Calculated properties

α-cristobalite SiO2(101) with 4.9 single silanols per nm², Cl atom (in AlClH2N; bonded to Al) of the adsorbed product of the step O-AlCl2* + NH3 → O-AlCl(NH2)* + HCl (earlier: AlCl3 monomer binds at O-H and loses Cl as HCl), coverage 0.61 per nm² by r²SCAN on r²SCAN+rVV10 geometries (remark: the product may have lower forms) => Bader charge of Cl (ground state) -0.82 e, Bader charge of Cl (with the core hole, counting its charge) 0.03 e, adsorbate's gain of Bader electrons with the core hole (which overstates the charge transfer) 0.12
clean Mo(110) surface, Cl atom (in ClMoO2; bonded to Mo) of reacted MoO2Cl2 (split into ClMo (on Mo), 2 × O (on Mo) and Cl (on Mo)), surface coverage 0.89 nm⁻² by r²SCAN on r²SCAN+rVV10 geometries (remark: other products may be lower; a charge-transfer final state, so the main line may lie higher) => Bader charge of Cl (with the core hole, counting its charge) 0.01 e, adsorbate's gain of Bader electrons with the core hole (which overstates the charge transfer) 0.83
pristine RuAl(110), Cl atom (bonded to Al and 2 Ru of the surface; one of 2 alike) of reacted SiMe2Cl2 (split into C2H6Si (on Ru) and 2 × Cl (on Al and Ru)), surface coverage 1.00 nm⁻² by r²SCAN on r²SCAN+rVV10 geometries (remark: other products may be lower) => Bader charge of Cl (ground state) -0.63 e, Bader charge of Cl (with the core hole, counting its charge) -0.11 e, adsorbate's gain of Bader electrons with the core hole (which overstates the charge transfer) 0.55
pristine TiN(100), Cl atom (bonded to Ti of the surface) of reacted Si(nPr)Cl3 (split into C3H7Cl2Si (on Ti) and Cl (on Ti)), surface coverage 0.86 nm⁻² by r²SCAN on r²SCAN+rVV10 geometries (remark: other products may be lower) => Bader charge of Cl (ground state) -0.70 e, Bader charge of Cl (with the core hole, counting its charge) -0.02 e, adsorbate's gain of Bader electrons with the core hole (which overstates the charge transfer) 0.42
clean NiSi(010) slab (Miller indices referred to the Pnma cell with b shortest), Cl atom (bonded to Si of the surface; Cl-surface Si 2.12 Å) of reacted GeCl4 (split into Cl3Ge (on Ni and Si) and Cl (on Si)), surface coverage 0.89 nm⁻² by r²SCAN on r²SCAN+rVV10 geometries (remark: the thin slab distorts; the surface is metastable, as it has a lower form; other products may be lower) => Bader charge of Cl (ground state) -0.76 e, Bader charge of Cl (with the core hole, counting its charge) -0.09 e, adsorbate's gain of Bader electrons with the core hole (which overstates the charge transfer) 0.46
β-Si3N4(0001) with 6.0 NH2 and 6.0 NH per nm², Cl atom (in CH3AlCl; bonded to Al; accepting 3 H bonds from N) of the adsorbed product of the step N-H* + AlMe2Cl → N-AlMeCl* + CH4, coverage 0.67 per nm² by r²SCAN on r²SCAN+rVV10 geometries (remark: the product may have lower forms) => Bader charge of Cl (ground state) -0.83 e, Bader charge of Cl (with the core hole, counting its charge) -0.03 e, adsorbate's gain of Bader electrons with the core hole (which overstates the charge transfer) 0.18
bare Si(100), with buckled dimers (p(2×2)), Cl atom (in Cl2MoO; bonded to Mo; Cl-Mo 2.23 Å) of reacted MoOCl4 (split into Cl2MoO (on Si) and 2 × Cl (on Si)), coverage 0.85 per nm² by r²SCAN on r²SCAN+rVV10 geometries (remark: other products may be lower; less sure, as electrons probably drifted into a level that the hole pulls down) => Bader charge of Cl (with the core hole, counting its charge) 0.09 e, adsorbate's gain of Bader electrons with the core hole (which overstates the charge transfer) 0.51
gaseous chlorotrimethylsilane (SiMe3Cl), Cl atom (bonded to Si), free molecule by r²SCAN on r²SCAN+rVV10 geometries => Bader charge of Cl (ground state) -0.79 e, Bader charge of Cl (with the core hole, counting its charge) 0.03 e